Simulation summary

With r²SCAN, we obtain for ZnNa2GeO4 (Pc, monoclinic) an elastic constant C44 of 42.4 GPa, an elastic constant C55 of 42.2 GPa, an elastic constant C66 of 21.9 GPa, an elastic constant C15 of -0.8 GPa, an elastic constant C25 of -1.3 GPa and an elastic constant C35 of 1.4 GPa.